First-principles data

formula & symmetry & system & functional & result \\
\hline
CrMgRbF$_6$ & P312, #149 & (11$\bar{2}$0) facet, 5.2 Å thick film & HSE06 hybrid DFT & average nearest-neighbour interatomic distance 1.932 Å; vertical distance between the film's topmost and bottommost nuclei 4.610 Å; smallest interatomic separation 1.802 Å \\
CuCoPd$_2$Ti$_8$ & C2/m, #12 & - & MACE-MPA-0 (machine-learned potential) & cell volume per atom 16 Å³ per atom \\
Ga$_2$AuAgSe$_4$ & I$\bar{4}$, #82 & Cd-on-Ga substitution (site 1 of 2), substitution level 1/10 & r2SCAN meta-GGA & substitution energy 0.7 eV \\
BiSn$_5$Cu$_4$Au$_2$ & P3m1, #156 & neutral Sn monovacancy (site 3 of 5), 36 atoms/cell & r2SCAN meta-GGA & mean density of states in a window of roughly ±0.4 eV centred on E$_F$ 0.358 states/eV per atom \\